Calculated properties

breaking of the In-P bond in a cluster model of InP, In(OH)₂(H₂O)-PH₂, on reaction with HF in the aqueous phase, no further explicit waters, etchant at 1 mol/L, an alternative to the lowest path found, a path on which the metal first binds the new group
functional: PBE0-D3(BJ)/SMD//B3LYP-D4
remark: this method missed its lab check; the metal has fewer neighbors than in many solids, so may react far more easily than its film; the metal may hold too few waters; ωB97M-V's barriers on metals are below measured ones
Gibbs free energy of activation ΔG‡ at 25 °C for the greatest climb from the reactants or any previously reached minimum: 93.7 kJ mol⁻¹

wet-etch reaction in which aqueous OH⁻ breaks the Ge-Ge bond of germanium modeled as a GeH(OH)₂-GeH₃ cluster, microsolvated by 3 extra waters, 1 mol/L etchant, associative route
functional: r²SCAN-D4/SMD//B3LYP-D4
remark: this method missed its lab check; ωB97M-V's barriers for Ge and SiGe are far above those from measured etch rates
Gibbs free energy of activation ΔG‡ at 25 °C for the greatest climb from the reactants or any previously reached minimum: 61.9 kJ mol⁻¹
log10 k (Eyring, per bond, k in s⁻¹, 25 °C, 1 M etchant): 2.0

attack of aqueous HF₂⁻ on the SiGe cluster model Si(GeH₃)₂(OH)-SiH₃ with cleavage of the Si–Si bond, 3 additional explicit water molecules, 1 M etchant, associative pathway, not the lowest path found
functional: ωB97M-V/SMD//B3LYP-D4
remark: this method missed its lab check
Gibbs free energy of activation ΔG‡ at 25 °C for the greatest climb from the reactants or any previously reached minimum: 76.2 kJ mol⁻¹

SiH₂(OH)-Ge(GeH₃)₃ + HO₂⁻ reaction in aqueous solution (Si–Ge bond oxidation, SiGe cluster model), microsolvated by 3 additional H2O, c(etchant) = 1 mol/L, oxidation in multiple steps
functional: ωB97M-V/C-PCM//B3LYP-D4
remark: this method missed its lab check; ωB97M-V's barriers for Ge and SiGe are far above those from measured etch rates
Gibbs free energy of activation ΔG‡ at 25 °C for the greatest climb from the reactants or any previously reached minimum: 29.1 kJ mol⁻¹
log10 k (Eyring, per bond, k in s⁻¹, 25 °C, 1 M etchant): 7.7

aqueous cleavage of the Ge-H bond of GeH(GeH3)2-H (a cluster model of germanium) by HF2⁻ with NH4⁺, direct reaction with 1 M pre-associated etchant without forming an adduct, 3 extra explicit solvent waters
functional: LC-ωPBE-D3(BJ)/SMD//B3LYP-D4
remark: this method missed its lab check; ωB97M-V's barriers for Ge and SiGe are far above those from measured etch rates
Gibbs free energy of activation ΔG‡ at 25 °C for the greatest climb from the reactants or any previously reached minimum: 134.2 kJ mol⁻¹
decadic logarithm of the Eyring–Polanyi rate per bond in s⁻¹ at 25 °C with the pre-formed etchant complex at 1 mol dm⁻³: -10.7

silicon nitride wet-etch step in which aqueous HF with acetic acid breaks the Si-N bond of the model cluster Si(NHSiH₃)₂F-NHSiH₃, associative route in 1 M pre-associated etchant with 3 extra explicit solvent waters, an alternative to the lowest-lying route located
functional: ωB97M-V/C-PCM//B3LYP-D4
remark: this method missed its lab check; ωB97M-V's Si-N barriers are far below those from measured etch rates
Gibbs free energy of activation ΔG‡ at 25 °C for the greatest climb from the reactants or any previously reached minimum: 54.3 kJ mol⁻¹

reaction of the F⁻ anion with SiH₂(GeH₃)–GeH₃ (model compound for SiGe) that cleaves the Si–Ge linkage in water, microsolvated by 3 extra waters, 1 mol/L etchant, associative route
functional: PBE0-D3(BJ)/SMD//B3LYP-D4
remark: this method missed its lab check; ωB97M-V's barriers for Ge and SiGe are far above those from measured etch rates
Gibbs free energy of activation ΔG‡ at 25 °C for the greatest climb from the reactants or any previously reached minimum: 87.0 kJ mol⁻¹
log10 k (Eyring, per bond, k in s⁻¹, 25 °C, 1 M etchant): -2.4

aqueous oxidation of the Ge-Si bond of Ge(SiH3)(OH)2-SiH3 (a cluster model of SiGe) by peracetic acid with HF, 3 further explicit waters, etchant at 1 mol/L, its parts already together, an alternative to the lowest path found, multistep oxidation
functional: PBE0-D3(BJ)/SMD//B3LYP-D4
remark: this method missed its lab check; ωB97M-V's barriers for Ge and SiGe are far above those from measured etch rates
Gibbs free energy of activation ΔG‡ at 25 °C for the greatest climb from the reactants or any previously reached minimum: 71.7 kJ mol⁻¹

hydrolysis of the Ge–Si bond in the SiGe cluster model GeHF₂-SiH₃ by H2O in aqueous solution, associative reaction in pure water with 3 more waters included explicitly
functional: ωB97M-V/C-PCM//B3LYP-D4
remark: this method missed its lab check; ωB97M-V's barriers for Ge and SiGe are far above those from measured etch rates
Gibbs free energy of activation ΔG‡ at 25 °C for the greatest climb from the reactants or any previously reached minimum: 177.3 kJ mol⁻¹
log10 of the per-bond transition state theory rate in s⁻¹ at 25 °C in pure H2O: -18.3

aqueous cleavage of the Si-O bond of Si(OH)3-OSiH3 (a cluster model of SiO2) by water (helped by acetic acid), microsolvated by 3 extra waters, 1 mol/L etchant, associative route
functional: r²SCAN-D4/SMD//B3LYP-D4
remark: this method missed its lab check
Gibbs free energy of activation ΔG‡ at 25 °C for the greatest climb from the reactants or any previously reached minimum: 71.4 kJ mol⁻¹
log10 k (Eyring, per bond, k in s⁻¹, 25 °C, 1 M etchant): 0.3

aqueous cleavage of the Si-Si bond of Si(NH2)3-SiH3 (a cluster model of silicon-rich nitride) by HF, microsolvated by 3 extra waters, 1 mol/L etchant, associative route
functional: LC-ωPBE-D3(BJ)/SMD//B3LYP-D4
remark: this method missed its lab check; probably overstates the barrier, as another protonated group would leave first
Gibbs free energy barrier at 25 °C (largest rise from the reactants or any preceding minimum, including off-path minima): 61.4 kJ mol⁻¹
log10 k (Eyring, per bond, k in s⁻¹, 25 °C, 1 M etchant): 2.0

Ge–H bond-breaking reaction between HF and the GeH(GeH₃)(OH)–H cluster model of Ge in water, direct reaction in 1 M etchant without forming an adduct, 3 extra explicit solvent waters
functional: r²SCAN-D4/SMD//B3LYP-D4
remark: this method missed its lab check; ωB97M-V's barriers for Ge and SiGe are far above those from measured etch rates
Gibbs free energy of activation ΔG‡ at 25 °C for the greatest climb from the reactants or any previously reached minimum: 103.3 kJ mol⁻¹
log10 k (Eyring, per bond, k in s⁻¹, 25 °C, 1 M etchant): -5.3

aqueous cleavage of the As-O bond of As(OH)2-OAs(OH)2 (a cluster model of the native oxide of a III-V compound of As) by H2O2 (keeping its O-O bond), direct reaction in 1 M etchant without forming an adduct, 3 extra explicit solvent waters
functional: ωB97M-V/C-PCM//B3LYP-D4
remark: this method missed its lab check; a lower path may exist
Gibbs free energy of activation ΔG‡ at 25 °C for the greatest climb from the reactants or any previously reached minimum: 85.7 kJ mol⁻¹
log10 k (Eyring, per bond, k in s⁻¹, 25 °C, 1 M etchant): -2.2

aqueous Si–N cleavage of the Si(NHSiH₃)F₂-NHSiH₃ cluster model of SiN_x with water as the reactant and H₃PO₄ as the promoter, microsolvated by 3 extra waters, 1 mol/L etchant, associative route
functional: ωB97M-V/C-PCM//B3LYP-D4
remark: this method missed its lab check; ωB97M-V's Si-N barriers are far below those from measured etch rates
Gibbs free energy of activation ΔG‡ at 25 °C for the greatest climb from the reactants or any previously reached minimum: 74.6 kJ mol⁻¹
log10 k (Eyring, per bond, k in s⁻¹, 25 °C, 1 M etchant): -0.3

the aqueous oxidation of the Si-Si bond of Si(SiH3)(PH2)(OH)-SiH3 (a cluster model of silicon with phosphorus) by H2O2, 3 further explicit waters, etchant at 1 mol/L, multistep oxidation
functional: PBE0-D3(BJ)/SMD//B3LYP-D4
remark: this method missed its lab check
Gibbs free energy of activation ΔG‡ at 25 °C for the greatest climb from the reactants or any previously reached minimum: 110.5 kJ mol⁻¹
log10 k (Eyring, per bond, k in s⁻¹, 25 °C, 1 M etchant): -6.6

the aqueous cleavage of the Si-O bond of Si(OSiH3)3-OSiH3 (a cluster model of SiO2) by acid hydrolysis with H3O⁺, 3 further explicit waters, etchant at 1 mol/L, associative path
functional: r²SCAN-D4/SMD//B3LYP-D4
remark: this method missed its lab check; the vibrations don't confirm a saddle; probably too high, as the hydronium must stay beside the bond
Gibbs free energy of activation ΔG‡ at 25 °C for the greatest climb from the reactants or any previously reached minimum: 98.8 kJ mol⁻¹
log10 k (Eyring, per bond, k in s⁻¹, 25 °C, 1 M etchant): -4.5

the aqueous cleavage of the Nb-O bond of NbO(OH)2-ONbO(OH)2 (a cluster model of Nb2O5) by H2O2 (keeping its O-O bond), 3 further explicit waters, etchant at 1 mol/L, a path on which the metal first binds the new group
functional: LC-ωPBE-D3(BJ)/SMD//B3LYP-D4
remark: this method missed its lab check; the metal has fewer neighbors than in many solids, so may react far more easily than its film; the metal may hold too few waters; ωB97M-V's barriers on metals are below measured ones; forms with a further bridge, which can be much lower, were left out
Gibbs free energy of activation ΔG‡ at 25 °C for the greatest climb from the reactants or any previously reached minimum: 7.6 kJ mol⁻¹
log10 k (Eyring, per bond, k in s⁻¹, 25 °C, 1 M etchant): 11.5

Ge(SiH₃)F₂-SiH₃ + HO₂⁻ reaction in aqueous solution (Ge–Si bond oxidation, SiGe cluster model), microsolvated by 3 additional H2O, c(etchant) = 1 mol/L, oxidation in multiple steps
functional: ωB97M-V/C-PCM//B3LYP-D4
remark: this method missed its lab check; ωB97M-V's barriers for Ge and SiGe are far above those from measured etch rates
Gibbs free energy barrier at 25 °C (largest rise from the reactants or any preceding minimum, including off-path minima): 59.5 kJ mol⁻¹
log10 k (Eyring, per bond, k in s⁻¹, 25 °C, 1 M etchant): 2.4

aqueous cleavage of the Si-O bond of Si(C3H7)(OH)2-OSiH3 (a cluster model of a low-k film or a silane's monolayer) by F⁻, microsolvated by 3 extra waters, 1 mol/L etchant, associative route
functional: LC-ωPBE-D3(BJ)/SMD//B3LYP-D4
remark: this method missed its lab check
Gibbs free energy of activation ΔG‡ at 25 °C for the greatest climb from the reactants or any previously reached minimum: 77.0 kJ mol⁻¹
log10 k (Eyring, per bond, k in s⁻¹, 25 °C, 1 M etchant): -0.7

aqueous reaction Si(NH₂)₂NH(SiH₂NH) (ring cluster model of silicon nitride) + H₃PO₄ with Si–N cleavage at Si(NH₂)₂-NH, plus 3 explicit H2O, etchant conc. 1 M, proceeding directly with no adduct on a path other than the lowest found
functional: ωB97M-V/C-PCM//B3LYP-D4
remark: this method missed its lab check; rough, as a constrained structure stands in for a saddle; ωB97M-V's Si-N barriers are far below those from measured etch rates
Gibbs free energy of activation ΔG‡ at 25 °C for the greatest climb from the reactants or any previously reached minimum: 22.4 kJ mol⁻¹

the aqueous oxidation of the Si-H bond of Si(OH)-H on an edge of a ten-atom cage cut from silicon and capped with H, as on a (100) face (a cluster model of silicon) by peracetic acid, 3 further explicit waters, etchant at 1 mol/L, an alternative to the lowest path found, one-step oxidation
functional: ωB97M-V/C-PCM//B3LYP-D4
remark: this method missed its lab check; probably too high, as this functional overestimates saddles with a long O-O bond
Gibbs free energy of activation ΔG‡ at 25 °C for the greatest climb from the reactants or any previously reached minimum: 127.4 kJ mol⁻¹

aqueous-phase scission of the silicon–germanium bond in SiH₂F-GeH₃ (a molecular model for SiGe) by the OH⁻ ion, microsolvated by 3 extra waters, 1 mol/L etchant, associative route
functional: DLPNO-CCSD(T)/CBS//B3LYP-D4 plus ωB97M-V/SMD solvation
remark: this method missed its lab check; rough, as its top isn't a saddle; ωB97M-V's barriers for Ge and SiGe are far above those from measured etch rates
Gibbs free energy of activation ΔG‡ at 25 °C for the greatest climb from the reactants or any previously reached minimum: 35.8 kJ mol⁻¹
log10 k (Eyring, per bond, k in s⁻¹, 25 °C, 1 M etchant): 6.5

Ge–Si scission by HF₂⁻(aq) in SiGe underneath its native oxide (cluster model: Ge(OSiH₃)₃-SiH₃), microsolvated by 3 extra waters, 1 mol/L etchant, associative route
functional: ωB97M-V/C-PCM//B3LYP-D4
remark: this method missed its lab check; B3LYP-D4 and ωB97M-V disagree, so the saddle may be misplaced; ωB97M-V's barriers for Ge and SiGe are far above those from measured etch rates
Gibbs free energy of activation ΔG‡ at 25 °C for the greatest climb from the reactants or any previously reached minimum: 171.2 kJ mol⁻¹
log10 k (Eyring, per bond, k in s⁻¹, 25 °C, 1 M etchant): -17.2

the aqueous cleavage of the Si-Si bond of Si(SiH3)F2-SiH3 (a cluster model of silicon) by OH⁻, 3 further explicit waters, etchant at 1 mol/L, an alternative to the lowest path found, associative path
functional: LC-ωPBE-D3(BJ)/SMD//B3LYP-D4
remark: this method missed its lab check
Gibbs free energy of activation ΔG‡ at 25 °C for the greatest climb from the reactants or any previously reached minimum: 61.2 kJ mol⁻¹

the aqueous cleavage of the Si-O bond of Si(OH)-O at a corner of the prism Si6O9, on the edge between its two triangles, whose other corners bear H (a cluster model of SiO2) by HF with H3O⁺, 3 further explicit waters, etchant at 1 mol/L, its parts already together, associative path
functional: ωB97M-V/SMD//B3LYP-D4
remark: this method missed its lab check
Gibbs free energy of activation ΔG‡ at 25 °C for the greatest climb from the reactants or any previously reached minimum: 69.2 kJ mol⁻¹
decadic logarithm of the Eyring–Polanyi rate per bond in s⁻¹ at 25 °C with the pre-formed etchant complex at 1 mol dm⁻³: 0.7

splitting of Si(OH)F₂-H at the Si-H bond by F⁻ under aqueous conditions, microsolvated by 3 extra waters, 1 mol/L etchant, associative route
functional: ωB97M-V/SMD//B3LYP-D4
remark: this method missed its lab check
Gibbs free energy of activation ΔG‡ at 25 °C for the greatest climb from the reactants or any previously reached minimum: 98.5 kJ mol⁻¹
log10 k (Eyring, per bond, k in s⁻¹, 25 °C, 1 M etchant): -4.5
log_10 of the per-bond second-order Eyring rate constant (M⁻¹ s⁻¹) at 25 °C in the dilute limit: -2.1

the aqueous cleavage of the Si-C bond of SiF3-CH(SiH3)2 (a cluster model of SiC or SiCO) by F⁻, 3 further explicit waters, etchant at 1 mol/L, associative path
functional: LC-ωPBE-D3(BJ)/SMD//B3LYP-D4
remark: this method missed its lab check
Gibbs free energy barrier at 25 °C (largest rise from the reactants or any preceding minimum, including off-path minima): 120.7 kJ mol⁻¹
log10 k (Eyring, per bond, k in s⁻¹, 25 °C, 1 M etchant): -8.4

Si–H cleavage reaction of SiH₃-H with OH⁻ in water, 3 additional explicit water molecules, 1 M etchant, associative pathway, not the lowest path found
functional: LC-ωPBE-D3(BJ)/SMD//B3LYP-D4
remark: this method missed its lab check
Gibbs free energy of activation ΔG‡ at 25 °C for the greatest climb from the reactants or any previously reached minimum: 82.5 kJ mol⁻¹

Si–Br cleavage reaction of SiH₃-Br with HF₂⁻ in water, microsolvated by 3 extra waters, 1 mol/L etchant, associative route
functional: ωB97M-V/SMD//B3LYP-D4
remark: this method missed its lab check; rough, as its top isn't a saddle
Gibbs free energy of activation ΔG‡ at 25 °C for the greatest climb from the reactants or any previously reached minimum: 28.6 kJ mol⁻¹
log10 k (Eyring, per bond, k in s⁻¹, 25 °C, 1 M etchant): 7.8

aqueous oxidation of the Si-Si bond of SiH-Si across the dimer of a nine-atom cage cut from Si(100) and capped with H (a cluster model of silicon) by peracetic acid, 3 extra explicit waters, c(etchant) = 1 mol/L, oxidation in one step
functional: r²SCAN-D4/SMD//B3LYP-D4
remark: this method missed its lab check
Gibbs free energy of activation ΔG‡ at 25 °C for the greatest climb from the reactants or any previously reached minimum: 72.2 kJ mol⁻¹
log10 k (Eyring, per bond, k in s⁻¹, 25 °C, 1 M etchant): 0.1

breaking of the Si-O bond in a cluster model of SiO₂, Si(OH)₂F-OSiH₃, on reaction with HF in the aqueous phase, no further explicit waters, etchant at 1 mol/L, an alternative to the lowest path found, associative path
functional: PBE0-D3(BJ)/SMD//B3LYP-D4
remark: this method missed its lab check; the vibrations don't confirm a saddle
Gibbs free energy of activation ΔG‡ at 25 °C for the greatest climb from the reactants or any previously reached minimum: 98.4 kJ mol⁻¹

the aqueous cleavage of the Si-H bond of SiH(SiH3)2-H (a cluster model of silicon) by acid hydrolysis with H3O⁺, 3 further explicit waters, etchant at 1 mol/L, direct path with no adduct
functional: DLPNO-CCSD(T)/CBS//B3LYP-D4 plus ωB97M-V/SMD solvation
remark: this method missed its lab check; probably too high, as the hydronium must stay beside the bond
Gibbs free energy of activation ΔG‡ at 25 °C for the greatest climb from the reactants or any previously reached minimum: 150.4 kJ mol⁻¹
log10 k (Eyring, per bond, k in s⁻¹, 25 °C, 1 M etchant): -13.6